zinc-blende AlAs (F-43m), temperature: 450 by Boltzmann equation in r²SCAN+rVV10 => average lattice thermal conductivity at 450 K from the Boltzmann transport equation with r2SCAN 58.66 W m⁻¹ K⁻¹, lattice thermal conductivity along the least conductive direction at 450 K (BTE, r2SCAN) 58.66 W m⁻¹ K⁻¹, lattice thermal conductivity anisotropy ratio κ_max/κ_min at 450 K (BTE, r2SCAN) 1.00, average frequency-normalised phonon linewidth at 450 K (Boltzmann transport, r2SCAN) 0.46 %, wave-like tunneling fraction of the lattice thermal conductivity at 450 K from the Boltzmann transport equation with r2SCAN 0.39 %
ordered Sr0.8Ca0.2O (I4/m), temperature: 450 by Boltzmann equation in r²SCAN => average lattice thermal conductivity at 450 K from the Boltzmann transport equation with r2SCAN 4.20 W m⁻¹ K⁻¹, lattice thermal conductivity along the least conductive direction at 450 K (BTE, r2SCAN) 4.20 W m⁻¹ K⁻¹, lattice thermal conductivity anisotropy ratio κ_max/κ_min at 450 K (BTE, r2SCAN) 1.01, average frequency-normalised phonon linewidth at 450 K (Boltzmann transport, r2SCAN) 6.74 %, wave-like tunneling fraction of the lattice thermal conductivity at 450 K from the Boltzmann transport equation with r2SCAN 10.30 %